{"compound": "C6GeSi5", "space_group": "P3m1, #156", "method": "SOGGA", "density of states within about 0.4 eV of the Fermi level [states/eV per atom]": 0.130}
{"compound": "V2Sn3S6Se4", "space_group": "P3m1, #156", "method": "SCAN+rVV10", "remark": "doubtful: the cells may differ in a second way, such as a distortion that only some of them made, so their differences needn't come from the stated change", "density of states within about 0.4 eV of the Fermi level [states/eV per atom]": 0.315}
{"compound": "NbPt3S3Se5", "space_group": "P3m1", "system": "+2.25% uniaxial strain along [0001], other dimensions held", "method": "r2SCAN", "density of states within about 0.4 eV of the Fermi level [states/eV per atom]": 0.293}
{"compound": "CuCo2Al3", "space_group": "I4/mmm, #139", "system": "+2.25% shear strain between [100] and [001]", "method": "HISS", "density of states within about 0.4 eV of the Fermi level [states/eV per atom]": 0.268, "energy relative to the unstrained cell [meV/atom]": 2.629, "shear stress [GPa]": 3.242}
{"compound": "Sn8Ge7Si", "space_group": "P3m1", "system": "+0.5% biaxial strain in the (11-20) plane", "method": "r2SCAN", "density of states within about 0.4 eV of the Fermi level [states/eV per atom]": 0.117, "energy relative to the unstrained cell [meV/atom]": 0.421, "mean in-plane stress, positive in tension [GPa]": 0.564}
{"compound": "MoWSi4", "space_group": "P4/nmm", "system": "+2% biaxial strain in the (001) plane", "method": "PBEsol", "density of states within about 0.4 eV of the Fermi level [states/eV per atom]": 0.117, "energy relative to the unstrained cell [meV/atom]": 16.33, "mean in-plane stress, positive in tension [GPa]": 9.597}
{"compound": "Ta3VMn4Co8", "space_group": "Pm-3m", "system": "+0.5% biaxial strain in the (111) plane", "method": "r2SCAN", "density of states within about 0.4 eV of the Fermi level [states/eV per atom]": 0.465, "spin polarisation near the Fermi level [%]": 72.62, "largest spin moment on one atom [μB]": 3.572}
{"compound": "Pb3SnHg2Te6", "space_group": "P3m1", "method": "HSE06", "density of states within about 0.4 eV of the Fermi level [states/eV per atom]": 0.197}
{"compound": "Ta3WAs4", "space_group": "Cc, #9", "method": "r2SCAN", "density of states within about 0.4 eV of the Fermi level [states/eV per atom]": 0.379}
{"compound": "Ru2In3Pb", "space_group": "Fmmm, #69", "method": "r2SCAN", "density of states within about 0.4 eV of the Fermi level [states/eV per atom]": 0.529}
{"compound": "MnAl2Ge", "space_group": "Cmcm", "system": "spins alternating (100) planes", "method": "PBEsol", "remark": "doubtful: the average over energy may be far from the value at the Fermi level itself, and can even change the other way", "density of states within about 0.4 eV of the Fermi level [states/eV per atom]": 0.402}
{"compound": "Sc9In2GaN3", "space_group": "P-3m1, #164", "method": "LDA", "density of states within about 0.4 eV of the Fermi level [states/eV per atom]": 0.459}